the aqueous cleavage of the Si-O bond of Si(OSiH3)(OH)2-OSiH3 (a cluster model of SiO2) by HF, 2 further explicit waters, etchant at 1 mol/L, associative path by LC-ωPBE-D3(BJ)/SMD//B3LYP-D4 (remark: this method missed its lab check) => G(reactant complex) − G(separated reactants) at 25 °C 24.4 kJ mol⁻¹, Gibbs free energy of the first transition state (Si-F bond formation and 2 H transfers) relative to the separated reactants at 25 °C 70.3 kJ mol⁻¹, free-energy difference at 25 °C (first intermediate, an adduct, minus separated reactants) 52.5 kJ mol⁻¹, G(INT2, adduct) − G(separated reactants) at 25 °C 46.7 kJ mol⁻¹, Gibbs free energy change from the isolated reactants to transition state 3 (silicon–oxygen bond scission) at 25 °C 51.6 kJ mol⁻¹, Gibbs free energy of the product complex relative to the separated reactants at 25 °C 19.5 kJ mol⁻¹
aqueous cleavage of the Si-N bond of SiCl(OH)2-NHSiH3 (a cluster model of nitride with leftover Cl) by water (helped by H3PO4), 3 additional explicit water molecules, 1 M etchant, associative mechanism by PBE0-D3(BJ)/SMD//B3LYP-D4 (remark: this method missed its lab check) => G(reactant complex) − G(separated reactants) at 25 °C 7.9 kJ mol⁻¹, Gibbs free energy of the first transition state (Si-O bond formation) relative to the separated reactants at 25 °C 45.0 kJ mol⁻¹, free-energy difference at 25 °C (first intermediate, an adduct, minus separated reactants) 33.0 kJ mol⁻¹, TS2 free energy vs. free reactants (2 H transfers, 25 °C) 39.3 kJ mol⁻¹, G(INT2, adduct) − G(separated reactants) at 25 °C -4.5 kJ mol⁻¹, Gibbs free energy change from the isolated reactants to transition state 3 (silicon–nitrogen bond scission) at 25 °C 17.7 kJ mol⁻¹
W–O bond cleavage in WO2(OH)-OWO2OH (a cluster model of WO3) by F⁻ in aqueous solution, extra explicit waters: 3, etchant: 1 M, path: new group binds to the metal first by ωB97M-V/SMD//B3LYP-D4 (remark: this method missed its lab check; includes the metal's uptake of water; the metal may hold too few waters; forms with a further bridge, which can be much lower, were left out) => G(reactant complex) − G(separated reactants) at 25 °C -22.7 kJ mol⁻¹, free energy of TS1 (W–F formation with H transfer) relative to the isolated reactants at 25 °C -7.4 kJ mol⁻¹, Gibbs free energy of the first intermediate (bond intact, new non-water ligand on the metal) relative to the separated reactants at 25 °C -62.3 kJ mol⁻¹, G_rel of the 2nd TS (H transfer, 25 °C, reference: reactants at infinite separation) -36.9 kJ mol⁻¹, Gibbs energy of the 2nd intermediate with respect to the infinitely separated reactants at 25 °C (bond retained, new group other than water coordinated to the metal) -43.1 kJ mol⁻¹, Gibbs free energy change from the isolated reactants to transition state 3 (tungsten–oxygen bond scission) at 25 °C -23.4 kJ mol⁻¹
aqueous cleavage of the Si-N bond of Si(NH2)3-NH2 (a cluster model of silicon nitride) by acetic acid, 3 additional explicit water molecules, 1 M etchant, associative mechanism by PBE0-D3(BJ)/SMD//B3LYP-D4 (remark: this method missed its lab check) => G(reactant complex) − G(separated reactants) at 25 °C -5.4 kJ mol⁻¹, Gibbs free energy of the first transition state (Si-O bond formation) relative to the separated reactants at 25 °C 16.3 kJ mol⁻¹, Gibbs free energy of the intermediate (adduct) relative to the separated reactants at 25 °C -16.3 kJ mol⁻¹, G_rel(TS2) at 25 °C (Si–N bond rupture, isolated reactants = 0) 7.4 kJ mol⁻¹, Gibbs free energy of the product complex relative to the separated reactants at 25 °C -62.1 kJ mol⁻¹
the aqueous cleavage of the Ge-Sn bond of Ge(OH)3-SnH3 (a cluster model of GeSn) by HF2⁻, 3 further explicit waters, etchant at 1 mol/L, associative path by ωB97M-V/C-PCM//B3LYP-D4 (remark: this method missed its lab check) => G(reactant complex) − G(separated reactants) at 25 °C 11.7 kJ mol⁻¹, Gibbs free energy of the first transition state (Ge-F bond formation) relative to the separated reactants at 25 °C 35.9 kJ mol⁻¹, free-energy difference at 25 °C (first intermediate, an adduct, minus separated reactants) 27.3 kJ mol⁻¹, G_rel(TS2) at 25 °C (Ge–Sn bond rupture, isolated reactants = 0) 91.5 kJ mol⁻¹, Gibbs free energy of the second intermediate (bond cleaved, new group on the central atom) relative to the separated reactants at 25 °C 86.3 kJ mol⁻¹, Gibbs free energy change from the separate reactants to transition state 3 (forming the Ge–F bond and transferring H) at 25 °C 92.3 kJ mol⁻¹
aqueous cleavage of the Si-O bond of Si((CH2)3NH2)(OH)2-OSiH3 (a cluster model of a low-k film or a silane's monolayer) by HF with H3O⁺, 3 more waters included explicitly, 1 mol dm⁻³ etchant with its components already associated, proceeds associatively by ωB97M-V/SMD//B3LYP-D4 (remark: this method missed its lab check) => G(reactant complex) − G(separated reactants) at 25 °C -44.9 kJ mol⁻¹, Gibbs free energy of the first transition state (Si-F bond formation) relative to the separated reactants at 25 °C -1.0 kJ mol⁻¹, free-energy difference at 25 °C (first intermediate, an adduct, minus separated reactants) -11.1 kJ mol⁻¹, G(INT2, adduct) − G(separated reactants) at 25 °C -29.4 kJ mol⁻¹, Gibbs free energy change from the isolated reactants to transition state 3 (silicon–oxygen bond scission) at 25 °C -23.4 kJ mol⁻¹, Gibbs free energy of the product complex relative to the separated reactants at 25 °C -51.3 kJ mol⁻¹
aqueous-phase scission of the germanium–silicon bond in GeH(GeH3)2-SiH3 (a molecular model for SiGe) by the OH⁻ ion, 3 additional explicit water molecules, 1 M etchant, direct pathway without adduct formation by ωB97M-V/C-PCM//B3LYP-D4 (remark: this method missed its lab check) => G(reactant complex) − G(separated reactants) at 25 °C 44.4 kJ mol⁻¹, ΔG(INT) relative to isolated reactants (bond cleaved, new group on central atom, T = 25 °C) 109.9 kJ mol⁻¹, G_rel of the 2nd TS (H transfer, 25 °C, reference: reactants at infinite separation) 120.7 kJ mol⁻¹, Gibbs free energy of the product complex relative to the separated reactants at 25 °C 33.1 kJ mol⁻¹
reaction of PO(OH)2-OSi(OH)3 (phosphosilicate glass model cluster) with HF in water to break the P–O bond, 3 additional explicit water molecules, 1 M etchant, associative mechanism by LC-ωPBE-D3(BJ)/SMD//B3LYP-D4 (remark: this method missed its lab check) => G(reactant complex) − G(separated reactants) at 25 °C -4.9 kJ mol⁻¹, free energy of TS1 (P–F formation with H transfer) relative to the isolated reactants at 25 °C 79.7 kJ mol⁻¹, Gibbs free energy of the intermediate (adduct) relative to the separated reactants at 25 °C 57.8 kJ mol⁻¹, ΔG(separated reactants → TS2) for P–O bond cleavage with 2 transfers of H at 25 °C 107.9 kJ mol⁻¹, Gibbs free energy of the product complex relative to the separated reactants at 25 °C 7.8 kJ mol⁻¹
aqueous oxidation of the Si-C bond of Si(OH)3-CH2SiH3 (a cluster model of SiC or SiCO) by peracetic acid, microsolvated by 3 additional H2O, c(etchant) = 1 mol/L, oxidation in multiple steps by PBE0-D3(BJ)/SMD//B3LYP-D4 (remark: this method missed its lab check) => G(reactant complex) − G(separated reactants) at 25 °C 12.0 kJ mol⁻¹, free energy of TS1 (Si–O formation with H transfer) relative to the isolated reactants at 25 °C 96.3 kJ mol⁻¹, Gibbs free energy of the intermediate (adduct) relative to the separated reactants at 25 °C 57.0 kJ mol⁻¹, Gibbs energy of the second transition state relative to the separated reactants (C-O forms, Si-C breaks, O-O breaks and 3 H transfers, 25 °C) 134.0 kJ/mol, Gibbs free energy of the product complex relative to the separated reactants at 25 °C -298.2 kJ mol⁻¹
the aqueous oxidation of the Ge-H bond of Ge(GeH3)(OH)2-H (a cluster model of germanium) by H2O2, 3 further explicit waters, etchant at 1 mol/L, one-step oxidation by ωB97M-V/C-PCM//B3LYP-D4 (remark: this method missed its lab check) => G(reactant complex) − G(separated reactants) at 25 °C 14.8 kJ mol⁻¹, Gibbs free energy of the product complex relative to the separated reactants at 25 °C -364.9 kJ mol⁻¹
the aqueous cleavage of the Si-H bond of Si(NH2)3-H (a cluster model of hydrogen-rich nitride or polysilazane) by water, 3 further explicit waters, in pure water, associative path by LC-ωPBE-D3(BJ)/SMD//B3LYP-D4 (remark: this method missed its lab check) => G(reactant complex) − G(separated reactants) at 25 °C 11.8 kJ mol⁻¹, free energy of TS1 (Si–O formation with H transfer) relative to the isolated reactants at 25 °C 68.2 kJ mol⁻¹, free-energy difference at 25 °C (first intermediate, an adduct, minus separated reactants) -14.3 kJ mol⁻¹, ΔG‡ of TS2 measured from the separated reactants at 25 °C (Si–O formation with 2 H transfers) 55.3 kJ mol⁻¹, G(INT2, adduct) − G(separated reactants) at 25 °C -23.2 kJ mol⁻¹, Gibbs free energy change from the isolated reactants to transition state 3 (silicon–hydrogen bond scission) at 25 °C 49.0 kJ mol⁻¹
Si-O bond breaking by H3PO4(aq) in a cluster model of HSQ (SiH3-OSiH3), 3 additional explicit water molecules, 1 M etchant, direct pathway without adduct formation by ωB97M-V/C-PCM//B3LYP-D4 (remark: this method missed its lab check) => G(reactant complex) − G(separated reactants) at 25 °C 37.3 kJ mol⁻¹, transition-state free energy relative to infinitely separated reactants at 25 °C (new Si–O bond forms as old Si–O bond breaks, with 3 H transfers) 68.7 kJ mol⁻¹, Gibbs free energy of the product complex relative to the separated reactants at 25 °C 23.6 kJ mol⁻¹